Simulation summary

Calculations on Zr3Ti3CN2 in #157 with BEEF-vdW (remark: doubtful: it includes the strain energy of another functional's geometry) yield a formation energy of -0.9 eV atom⁻¹.

With OFR2, we obtain for intermetallic Rh5Ag3 in #25 (on the lattice of Co5Ag3) a theoretical band gap of 0.0 eV.

With DFT-HSE06, we obtain for intermetallic Pt8CuAg in #83 (remark: doubtful: it includes the strain energy of another functional's geometry) a formation energy of -0.1 eV atom⁻¹.

With DFT-HSE06, we obtain for rubidium vanadium fluoride (Rb2VF4) in #139 (spins 120° spiral) a theoretical band gap of 3.2 eV.

Calculations on intermetallic Ir2PtAl3 in #123 with DFT (LDA) yield a bulk modulus B of 239 GPa.

With rev-vdW-DF2, we obtain for Zn4SbP3Cl4 in #8 a formation energy of -0.7 eV atom⁻¹.

Calculations on intermetallic Mg2GdPt9 in #166 with OFR2 yield a net magnetic moment μ of 0.6 Bohr magnetons per atom.

With v2-sregTM, we obtain for niobium tin platinum telluride (NbSnPtTe6) in #146 (-2% biaxial strain in the (0001) plane) a density of states within about 0.2 eV of the Fermi energy of 0.536 states/eV per atom.